First-principles data

crystal	space group	system	functional	remark	result
Ga2AlB3N2Sb4	Cm, monoclinic	-	GGA-PBEsol	-	average DOS within approximately ±0.4 eV of the Fermi level 0.197 states/eV per atom; Voigt–Reuss–Hill shear modulus 40.36 GPa; VRH-averaged elastic modulus E 104.0 GPa; VRH Poisson's ratio 0.288; isotropic aggregate VP 4.910 km/s; polycrystalline shear wave velocity 2.677 km/s
ordered PbGe0.5Si0.5O4	C2/m, monoclinic	-	SCAN+rVV10	doubtful: it includes the strain energy of another functional's geometry	enthalpy of formation -1.56 eV per atom
HgHfCl6	R-3, rhombohedral	+1.5% uniaxial strain along [0001]	GGA-PBEsol	without LO-TO splitting	highest Γ-point phonon frequency 334 1/cm
SnTe2 (tin ditelluride)	P-3m1, trigonal	-	r²SCAN+rVV10	-	average DOS within approximately ±0.2 eV of the Fermi level 0.509 states/eV per atom
Ba2Ru2RhAuB4	C222, orthorhombic	-	r²SCAN	-	volume per atom 17.9 Å³/atom
Cd3Sb2S4Te2	R-3m, rhombohedral	on the lattice of Ca3Sb2S4Te2	r²SCAN+rVV10	-	average distance from each atom to its closest neighbor 2.838 Å; mean distance d_avg of the 6 nearest atoms from the Cd site 2.786 Å
SrMoF6	P312	-0.8% biaxial strain in the (11-20) plane	mBJ	-	largest atomic spin magnetic moment 1.726 μB
BAl2N3	Cc, monoclinic	+2% biaxial strain in the (100) plane	GGA-PBEsol	-	strain energy per atom 12.07 meV/atom; ⟨σ∥⟩ (tension positive) 10.59 GPa
Rb3K3Hg3TeSe2	Imm2, orthorhombic	-	r²SCAN	-	average nearest-neighbor distance around Se (CN = 8) 3.510 Å
PbSnTe2	R3m, rhombohedral	-	HSE	-	volume per atom 35.0 Å³/atom
B19 WIr	Pmma	-	LDA	-	average DOS within approximately ±0.2 eV of the Fermi level 0.618 states/eV per atom; average vF 5.856 10⁵ m/s
Y3PdCd2	P4/mmm, tetragonal	-	HSE	-	enthalpy of formation -0.62 eV per atom
ordered Cs0.5Rb0.5LiS	P4mm, tetragonal	-	PET-MAD-S 1.6 (machine-learned potential)	-	Voigt–Reuss–Hill shear modulus 14.47 GPa; VRH-averaged elastic modulus E 35.68 GPa; second-order elastic constant C11 47.38 GPa; second-order elastic constant C12 11.61 GPa; second-order elastic constant C13 14.71 GPa; second-order elastic constant C33 28.03 GPa
InMnGaF6	P312	+3% biaxial strain in the (0001) plane	G0W0+BSE	-	ground-state direct-exciton binding energy 1.799 eV; real part of the complex refractive index at 589 nm with excitonic effects 1.551
La2Y2PSbBi2	P2/m	+2.4% biaxial strain in the (100) plane	PET-MAD-S 1.6 (machine-learned potential)	-	lowest zone-center optical phonon frequency (negative if imaginary) 47.45 1/cm
Sr2ScPO6	Fm-3m, cubic	-	TASK	-	electron effective mass 1.17 m0